Simulation summary

Q: What does HSE06 hybrid DFT give for ZnCd₄O₅ (space group R3m)?
A: The total magnetic moment per atom is 0.00 μB/atom.

Q: What does r2SCAN meta-GGA give for Ru₃Sr₂O₁₀ (space group P1̄)?
A: The total magnetic moment per atom is 0.00 μB/atom.

Q: What does r²SCAN+U+rVV10 give for WTiCa₂O₆ (space group P2₁/c)?
A: The total magnetic moment per atom is 0.00 μB/atom.

Q: What does r2SCAN meta-GGA give for YAgPb (space group P-62m)?
A: The total magnetic moment per atom is 0.00 μB/atom.

Task: estimate the HSE06 hybrid DFT result for Cu₂BaO₂ (space group I4₁/amd).
Answer: total magnetic moment per atom 0.00 μB/atom

Task: estimate the r2SCAN meta-GGA result for Ga₃PdSr (space group Cmcm).
Answer: total magnetic moment per atom 0.00 μB/atom

Task: estimate the HSE06 hybrid DFT result for K2GeTeO6 (space group R3).
Answer: total magnetic moment per atom 0.00 μB/atom

Task: estimate the r²SCAN+rVV10 result for Ni₇BeC₃₂O₃₂ (space group R3).
Answer: total magnetic moment per atom 0.00 μB/atom